DFT results

Na4ICl3 (space group Pm-3m, no. 221); PET-OMAD-S (machine-learned potential); volume 25.3 Å³/atom
zinc-blende AlP (space group F-43m), at 1.5 GPa; GGA-PBE; calculated smallest direct gap 3.366 eV; vs experiment: AlP (zincblende, F-43m) at ambient pressure: smallest direct gap = 3.63 eV (4 K, optical)